InNa4Br5 (I4/mmm) by hybrid DFT (HSE06) -> computed direct band gap 1.72 eV
CaHF (P42/mmc) by hybrid DFT (HSE06) -> computed direct band gap 4.23 eV
BeBaS2 (I-4m2) by hybrid DFT (HSE06) -> computed direct band gap 2.29 eV
Rb3Lu2As3O12 (C2) by DFT (r2SCAN) -> computed direct band gap 4.73 eV
ZnLiCsS2 (I-4m2) by hybrid DFT (HSE06) -> computed direct band gap 3.85 eV
Ca5Sb2As6 (C2/m) by DFT (r2SCAN) -> computed direct band gap 1.07 eV
scheelite-type sodium pertechnetate by hybrid DFT (HSE06) -> computed direct band gap 4.21 eV
KIO3 (R3c) by hybrid DFT (HSE06) -> computed direct band gap 3.95 eV, computed band gap in the presence of spin-orbit coupling 3.74 eV [observed: KIO3 (P1): optical gap 4.02 eV (single crystal, 298 K, optical absorption edge)]
HgBi2Se2Cl4 (C2/m) by hybrid DFT (HSE06) -> computed direct band gap 3.07 eV
TlBiCl4 (P2/c) by hybrid DFT (HSE06) -> computed direct band gap 4.23 eV
Al2CuSe3I (Cm) by DFT (PBEsol) -> computed direct band gap 1.16 eV
K3BC2N2 (Imm2) by r2SCAN+rVV10 -> computed direct band gap 2.15 eV